First-principles data

Crystal & Space group & System & Method & Remark & Energy relative to the P213 structure [meV/atom] \\
\hline
CsCl-type CoSi & Pm3̄m & - & MACE-MPA-0 (machine-learned potential) & - & 175.7 \\
MnSi & Pm-3m & - & SevenNet-l3i5 (machine-learned potential) & - & 83.41 \\
Mg-Pt compound MgPt & R3̄m & - & r²SCAN+rVV10 & doubtful: it includes the strain energy of another functional's geometry & 153.7 \\
ruthenium silicide (RuSi) & F4̄3m & - & r2SCAN meta-GGA & - & 919.8 \\
alpha-cristobalite SiO₂ & P4₁2₁2 & - & SCAN & - & -3.39 \\
FeSi & P63/mmc & started as wurtzite & r2SCAN meta-GGA & doubtful: it includes the strain energy of another functional's geometry & 549.1 \\
osmium silicide (OsSi) & Pm3̄m & - & r2SCAN meta-GGA & doubtful: it includes the strain energy of another functional's geometry & 28.74 \\
ruthenium germanide (RuGe) & P6₃/mmc & starting from the wurtzite structure & r2SCAN meta-GGA & - & 493.1 \\